We ran a dielectric-dependent hybrid + spin-orbit coupling on the interface of β-Al₁.₅In₀.₂₅Ga₀.₂₅O₃ with β-AlGaO₃, strained to β-Ga₂O₃ (001) and found that its CBO (second layer − the first layer) is 0.00786 eV, its calculated band gap of the first layer is 6.21 eV and its calculated band gap of the second layer is 6.04 eV.
We ran r2SCAN+rVV10 with HSE06 band edges on the P4₁2₁2 TeO₂(110)/I4̄2d AgGaS₂(101) interface and found that its VBO (film − the substrate) is -1.09 eV and its CBO (film − the substrate) is 0.768 eV.
When the P4/nmm BaHBr(001)/F4̄3m BP(100) interface is calculated with r2SCAN+rVV10 with HSE06 band edges, the VBO (film − the substrate) is -0.0113 eV and the CBO (film − the substrate) is 2.12 eV.
When orthorhombic SrGeSe₂ [#62] is calculated with r2SCAN+rVV10, the magnetization M is 0.0 μB per atom.
When Fm-3m LiCl(100) on Pn-3m Cu2O(110) is calculated with r2SCAN+rVV10 with HSE06 band edges, the VBO (film − the substrate) is -3.03 eV and the CBO (film − the substrate) is 2.91 eV.
We ran r2SCAN+rVV10 on R3̄m Bi₂Te₂S(0001) with a Fm3̄m Cs₂TeCl₆(111) overlayer and found that its interface separation energy is 0.197 J m⁻², its shortest nearest-neighbour distance across the interface is 3.77 Å and its potential step due to the interface dipole is -0.180 eV.
We ran r2SCAN+rVV10 with HSE06 band edges on the P3₁21 Te(101̄0)/P3̄m1 BaMg₂P₂(0001) interface and found that its VBO (film − the substrate) is 0.489 eV and its CBO (film − the substrate) is -0.855 eV.
When the Sc(101̄0)–MoS₂ monolayer interface is calculated with r2SCAN+rVV10 (remark: the sheet didn't stay whole), the work per unit area to rigidly separate the interface is 3.32 J m⁻², the vertical distance between the monolayer and the surface is 1.75 Å, the contact work function is 3.69 eV and the vacuum level shift on adding the 2D layer is 1.29 eV.
When HfNCl on GaSe is calculated with r2SCAN+rVV10 with HSE06 band edges, the CBO (top layer − the bottom layer) is -0.752 eV.
We ran r2SCAN+rVV10 with HSE06 band edges on Fd3̄m LaNi₂(111) on Pnma GeSe(100) (remark: this method failed a lab check: a barrier's change between two metals on one substrate) and found that its n-SBH is 0.467 eV and its p-SBH is 0.865 eV.
When Fd3̄m LuIr₂(111) with a P4₂/mnm IrO₂(101) overlayer is calculated with r2SCAN+rVV10, the interface separation energy is 4.93 J m⁻², the shortest nearest-neighbour distance across the interface is 2.04 Å and the ΔΦ (film relative to the substrate) is 1.31 eV.
When F-43m GaAs(110) on P21/c Ca3WO6(001), fit 4 is calculated with r2SCAN+rVV10 with HSE06 band edges, the VBO (film − the substrate) is 3.16 eV and the CBO (film − the substrate) is -0.150 eV.
We ran r2SCAN+rVV10 with HSE06 band edges on Pmmn Cu₃Sn(100) on Pmc2₁ ScAlN₂(010) [wurtzite (10-10)] (remark: this method failed a lab check: a barrier's change between two metals on one substrate) and found that its n-SBH is 2.04 eV and its p-SBH is 2.16 eV.
We ran r2SCAN+rVV10 on P63/mmc ZrNi3(10-10) on P63/mmc La(0001) and found that its interface separation energy is 3.28 J m⁻², its shortest nearest-neighbour distance across the interface is 2.51 Å and its ΔΦ (film relative to the substrate) is 1.52 eV.
We ran r2SCAN+rVV10 with HSE06 band edges on MoTe2 on GaTe and found that its CBO (top layer − the bottom layer) is -0.185 eV.
When I4/mcm KN₃(100) with a Fm3̄m Au(111) overlayer, coincidence cell 2 is calculated with r2SCAN+rVV10, the shortest nearest-neighbour distance across the interface is 2.42 Å and the potential step due to the interface dipole is 1.18 eV.
We ran r2SCAN+rVV10 on P3̄m1 Sb₂Te(0001) with an Im3̄m Ta(110) overlayer and found that its interface separation energy is 2.65 J m⁻², its shortest nearest-neighbour distance across the interface is 2.72 Å and its ΔΦ (film relative to the substrate) is 0.468 eV.
We ran r2SCAN+rVV10 with HSE06 band edges on Fm3̄m TaC(100) on R3̄m B(011̄2) (remark: this method failed a lab check: a barrier's change between two metals on one substrate) and found that its n-SBH is 1.43 eV and its p-SBH is 0.622 eV.
We ran r2SCAN+rVV10 with HSE06 band edges on the Pnnm RuP₂(001)/P2₁ HfZrO₄(102) [ferroelectric hafnia (210)] interface, coincidence cell 3 and found that its VBO (film − the substrate) is 3.71 eV and its CBO (film − the substrate) is -0.962 eV.
When F4̄3m AlAs(110) with a Pm3̄m Ca₃SnO(110) overlayer is calculated with r2SCAN+rVV10, the interface separation energy is 0.909 J m⁻², the shortest nearest-neighbour distance across the interface is 2.71 Å and the potential step due to the interface dipole is -1.98 eV.
We ran r²SCAN on Co in Cu at 750 K and found that its grain boundary segregation free energy is -0.084 eV, its GB segregation energy at the energetically preferred site is -0.074 eV and its solute misfit volume is 0.419 Å3.
We ran r2SCAN+rVV10 with HSE06 band edges on Fm3̄m Ag(111) on R3̄ La₄Ti₃O₁₂(0001) (remark: this method failed a lab check: a barrier's change between two metals on one substrate) and found that its n-SBH is 1.19 eV and its p-SBH is 3.31 eV.
When Fm3̄m Th(100) with an I4/m Nb₂₁S₈(110) overlayer is calculated with r2SCAN+rVV10, the interface separation energy is 3.02 J m⁻², the shortest nearest-neighbour distance across the interface is 2.63 Å and the ΔΦ (film relative to the substrate) is 0.0102 eV.
When the Pm3̄m LaAlO₃(110)/Pm3̄m Ca₃SnO(110) interface is calculated with r2SCAN+rVV10 with HSE06 band edges, the VBO (film − the substrate) is -5.40 eV and the CBO (film − the substrate) is -0.776 eV.
When Cmcm ZrSi₂(010) with an I4₁/amd Mo₂N(100) overlayer is calculated with r2SCAN+rVV10, the interface separation energy is 3.58 J m⁻², the shortest nearest-neighbour distance across the interface is 1.74 Å and the ΔΦ (film relative to the substrate) is -1.44 eV.
When P6/mmm ZrB₂(0001) with a Fm3̄m Al(111) overlayer is calculated with r2SCAN+rVV10, the interface separation energy is 3.55 J m⁻², the shortest nearest-neighbour distance across the interface is 2.77 Å and the ΔΦ (film relative to the substrate) is -0.626 eV.
We ran r2SCAN+rVV10 with HSE06 band edges on the Cmme Pb₂OClF(001)/Fm3̄m PbS(100) interface, coincidence cell 2 and found that its VBO (film − the substrate) is -2.42 eV and its CBO (film − the substrate) is 0.469 eV.
We ran r²SCAN on tetragonal Al₂Ta [#141] and found that its minimum matching area on ZnO(0001) within 2% lattice mismatch is 127 Å² and its strain ε at the optimal simple lattice match with ZnO(0001) is 21.3 %.
We ran r2SCAN+rVV10 with HSE06 band edges on the I4/mmm KAgO(101)/P6₃/mmc MoSe₂(0001) interface and found that its VBO (film − the substrate) is 0.342 eV and its CBO (film − the substrate) is 1.90 eV.
When R3̄m LaSb₅O₁₂(101̄4) with a Fm3̄m Ag(110) overlayer is calculated with r2SCAN+rVV10 (remark: this method failed a lab check: work of separation), the interface separation energy is 0.993 J m⁻².
We ran r2SCAN+rVV10 on Fm3̄m SrF₂(111) with a P6/mmm YbSi₂(112̄0) overlayer (remark: this method failed a lab check: work of separation) and found that its interface separation energy is 0.852 J m⁻².
When the a-Hf₀.₈Y₀.₂O₁.₆₃N₀.₁₈/GaN insulator-semiconductor interface is calculated with r²SCAN (remark: a learned potential made the glass), the dielectric layer mass density is 8.35 g/cc and the insulator ε_∞ is 4.35.